Computed values

LaFe2Si in R-3m
functional: HISS
remark: doubtful
C44: 11.90 GPa
ν_H: 0.349
v_L (polycrystal): 4.380 km/s
transverse acoustic velocity v_T in polycrystalline form: 2.108 km/s
elastic Debye temperature θ_D: 258.9 K

Pb2AuNi in P-3m1, ε_biax = -2.4% in the (10-10) plane
functional: r2SCAN
remark: without LO-TO splitting
highest-frequency Γ mode without LO–TO splitting: 219 1/cm